1. MnCu3As2 (Pmma, No. 51): DFT (r2SCAN) formation energy per atom -0.11 eV/atom
2. LiCeZn7Co15S32 (R3m): DFT (r2SCAN) formation energy per atom -0.71 eV/atom
3. PbO (Pcca, No. 54): r2SCAN+rVV10 formation energy per atom -1.24 eV/atom; vs lab value: PbO (litharge (red), P4/nmm): formation enthalpy -219 kJ/mol, or -1.135 eV/atom (298.15 K)
4. Au9Ti24N16 (Cm, No. 8): DFT (r2SCAN) formation energy per atom -1.41 eV/atom
5. HfTa2O7 (C2/c, No. 15): DFT (r2SCAN) formation energy per atom -3.29 eV/atom
6. Pt7Al (Fm-3m, No. 225): DFT (r2SCAN) formation energy per atom -0.35 eV/atom
7. Sr3TeS2 (P-3m1): r2SCAN+rVV10 formation energy per atom -2.30 eV/atom
8. Ta8PdCu (R-3m, No. 166): r2SCAN+rVV10 formation energy per atom 0.10 eV/atom
9. Na2Ni3O7 (P-1, No. 2): DFT-PBEsol formation energy per atom -1.06 eV/atom
10. inverse spinel Cd2SnO4 (Imma, No. 74): DFT (r2SCAN) formation energy per atom -1.52 eV/atom
11. SrPbS4 (P4/nbm, No. 125): rev-vdW-DF2 formation energy per atom -0.95 eV/atom
12. Ba2NiPd2PtTl2In2 (Pm, No. 6): DFT (r2SCAN) formation energy per atom -0.52 eV/atom
13. ordered Cd0.25Zn0.75S (I-42m, No. 121): r2SCAN+rVV10 formation energy per atom -0.92 eV/atom
14. RuIr4Pd2Hg2CdGa6 (Pmm2, No. 25): DFT (r2SCAN) formation energy per atom -0.40 eV/atom
15. CaSc3O5 (Cmcm, No. 63): DFT (r2SCAN) formation energy per atom -3.57 eV/atom
16. In2GaO4F (Pnma, No. 62): DFT (r2SCAN) formation energy per atom -2.04 eV/atom
17. UO2(SO4) (C2/c, No. 15): r2SCAN+rVV10 formation energy per atom -2.34 eV/atom; vs lab value: UO2(SO4) (phase not stated): formation enthalpy -1845.1 kJ/mol (298.15 K)
18. Ti21W2O48 (Amm2, No. 38): r2SCAN+U formation energy per atom -3.12 eV/atom
19. AgInHfS4 (P2/m, No. 10): r2SCAN+rVV10 formation energy per atom -1.04 eV/atom
20. NiV2F12 (R-3): r2SCAN+U+rVV10 formation energy per atom -2.70 eV/atom
21. Mg3In2Cl8 (P63mc): r2SCAN+rVV10 formation energy per atom -1.81 eV/atom
22. Sc2Hf14Ga5C10Br (P-6m2, No. 187): DFT (r2SCAN) formation energy per atom -0.95 eV/atom
23. Nd2BI3Br6 (P63/mcm): DFT (r2SCAN) formation energy per atom -1.46 eV/atom
24. CmZn15GaGe15As24P8 (P1, No. 1): DFT (r2SCAN) formation energy per atom -0.25 eV/atom